Calculations on the (010) surface plane of Pd2Au3Ag (C2/m, No. 12) (thickness t = 12.8 Å) with DFT-PBEsol (remark: doubtful) yield an electronic DOS in a window of about ±0.2 eV centered on the Fermi energy of 0.406 states/eV per atom. Calculations on a thin (001)-oriented layer of LiTiO2 (approximately 8 Å thick) with DFT-PBEsol yield an electronic DOS in a window of about ±0.2 eV centered on the Fermi energy of 0.235 states/eV per atom. Calculations on FeCo2Si6 (P-3m1) with PET-OMat-S (machine-learned potential) yield a formation enthalpy of -0.38 eV per atom. Calculations on a neutral Si vacancy (site 1 of 3) in Ge3Si3N8 (Pm) (28-atom cell) with DFT-PBEsol yield an average nearest-neighbor outward relaxation at the defect site of 0.026 Å and a maximum displacement of a host atom from its unrelaxed position of 0.186 Å. Calculations on a sheet of Janus SnSSe (P3m1) (5 layers) with RPBE+D3 (remark: doubtful: the run may have ended in a false, metastable or unconverged electronic or spin state) yield an electron affinity (EA) of 5.01 eV. Calculations on Mn2IrCoGe2 (P-6m2, No. 187) with DFT-PBEsol yield a volume per atom of 12.8 A^3/atom. Calculations on a neutral vacancy on the In sublattice in Ag3Cu2In (P-6m2, No. 187) (24-atom host supercell) with DFT-PBE yield an electronic DOS in a window of about ±0.4 eV centered on the Fermi energy of 0.302 states/eV per atom. Calculations on the (010) surface plane of CrAlB3 (Cm, No. 8) (thickness t = 5.9 Å) with DFT (LDA) (remark: doubtful) yield a work function Φ of 4.39 eV. Experimentally, GaP (F-43m) has an ionisation energy of 5.86 eV. With PBE+D3(BJ), we obtain for the (10-10) surface plane of 2H-gallium monophosphide (thickness t = 10.1 Å) an ionization potential (IP) of 5.29 eV. With DFT-PBEsol, we obtain for the (010) surface plane of ordered Mg0.6Cd0.4O (Immm, No. 71) (thickness t = 4.4 Å) an ionization potential (IP) of 5.14 eV. Calculations on an isolated sheet of 1T'-tantalum(IV) telluride (C2/m, No. 12) (thickness of 2 layers) with r2SCAN+D3(BJ) yield a work function Φ of 4.86 eV. When the (001) surface of NaCl (Fm-3m) is measured, the surface energy is 0.3 J/m² ((001) face, extrapolated to 0 K, cleavage or contact angle). Calculations on the (001) surface plane of common salt (NaCl) (thickness t = 5.6 Å) with SCAN (remark: doubtful: it includes the strain energy of another functional's geometry) yield a γ_surf of 0.21 J m⁻². Calculations on the (100) surface plane of tetragonal zirconium oxide sulfide (thickness t = 3.6 Å) with DFT-PBE yield an ionization potential (IP) of 6.41 eV. With DFT-r2SCAN, we obtain for In3AlS6 (R3) a D_calc of 4.475 g/cm³, an average nearest-neighbor distance ⟨dNN⟩ of 2.474 Å, a lattice parameter a of 6.461 Å, a unit-cell parameter c of 17.36 Å and an average distance from In to its 6 nearest neighbors of 2.635 Å. Measurements on ZnTe (F-43m) find a surface energy of 0.56 J/m² ((110) face, fracture energy, fracture experiments). Calculations on the (11-20) surface plane of wurtzite zinc telluride (thickness t = 6.5 Å) with MACE-MPA-0+D3(BJ) (machine-learned potential) yield a γ_surf of 0.38 J m⁻². With GFN1-xTB (tight binding), we obtain for a neutral vacancy on the Si sublattice (site 3 of 6) in Si3CGe2 (Cm, No. 8) (36-atom host supercell) an electronic DOS in a window of about ±0.4 eV centered on the Fermi energy of 0.196 states/eV per atom. With PBE+D3(BJ), we obtain for an isolated sheet of HfSnSe4 (P2/m, No. 10) (1 layer thick) a cleaving energy of 0.38 J m⁻². With DFT (LDA), we obtain for BiSbBr6 (C2, No. 5) a CBM effective mass of 0.57 m_e. Calculations on the (110) surface plane of strontium (Sr) (Im-3m, No. 229) (thickness t = 9.9 Å) with PW91 (remark: doubtful: it includes the strain energy of another functional's geometry) yield a γ_surf of 0.36 J m⁻². Calculations on neutral antisite As on the In sublattice (next to 4 As) in In2Ga2PAs3 (R3m, No. 160) (32-atom host supercell) with DFT-PBEsol (remark: doubtful) yield a net magnetic moment of the simulation cell (spin only) of 0.140 μ_B and a highest spin moment of any atom of 0.024 μ_B. With DFT-PBEsol, we obtain for Cl substituting for O (next to 1 Ge and 2 Si) in GeSiO4 (Cmmm) (1 in 16) a lattice parameter a of 6.057 Å, a unit cell dimension b of 7.047 Å, a unit-cell parameter c of 2.803 Å, a mean dopant-site bond length (CN = 3) of 2.353 Å and a relative change in volume per atom of 14.50 %. Measurements on ZnSe (phase not stated) find an ionisation energy of 6.82 eV (photothreshold). Calculations on the (10-10) surface of wurtzite ZnSe (P63mc) (14.0 Å film) with DFT-PBEsol yield an ionization potential (IP) of 5.76 eV. Calculations on Ba2RuTaO6 (P4/mmm, No. 123) with MACE-MPA-0 (machine-learned potential) yield a volume per atom of 14.0 A^3/atom. With r2SCANh, we obtain for a Pb-for-Al substitution (site 2 of 4) in ordered AlAs0.875Sb0.125 (C2, No. 5) (1/16 substitution) a calculated widest band gap in the vicinity of the Fermi level of 0.886 eV, a calculated electronic gap between occupied and empty levels of 0.360 eV, a net magnetic moment of the simulation cell (spin only) of 1 μ_B and a highest spin moment of any atom of 0.106 μ_B. With DFT-PBEsol, we obtain for the (010) surface plane of lautite (CuAsS) (thickness t = 7.5 Å) an electronic DOS in a window of about ±0.2 eV centered on the Fermi energy of 0.305 states/eV per atom. With HSE06@PBE, we obtain for the (11-20) surface of MgGeN2 (R3m) (4.8 Å film) an electron affinity (EA) of 4.20 eV. With DFT-PBEsol, we obtain for a neutral vacancy on the Y sublattice in yttrium orthoniobate (YNbO4) (P2/c, No. 13) (24-atom host supercell) a net magnetic moment of the simulation cell (spin only) of 3 μ_B and a highest spin moment of any atom of 0.447 μ_B. With DFT-PBEsol, we obtain for neutral antisite Zn on the Cd sublattice (site 2 of 2) in CdZn2O3 (Cm, No. 8) (36-atom cell, chemical potentials of the pure elements) an E_f of -0.95 eV. With DFT-r2SCAN, we obtain for InBP2 (R3m, No. 160) an electronic DOS in a window of about ±0.4 eV centered on the Fermi energy of 0.058 states/eV per atom. With DFT-PBEsol, we obtain for the (010) surface plane of oP10-iron tetraboride (thickness t = 10.5 Å) (remark: doubtful) an electronic DOS in a window of about ±0.2 eV centered on the Fermi energy of 0.264 states/eV per atom. With MACE-MPA-0 (machine-learned potential), we obtain for AgGaSeS (I212121) a highest phonon frequency at q = 0 for the cell used in the calculation of 305.5 cm⁻¹ and a ΔH_mix relative to AgGaS2 (I-42d) and AgGaSe2 (I-42d) of 7.844 meV/atom. Calculations on the (11-20) surface of Sn3Ge (P3m1) (9.1 Å film, hydrogen-capped) with DFT-r2SCAN yield an electron affinity (EA) of 3.76 eV.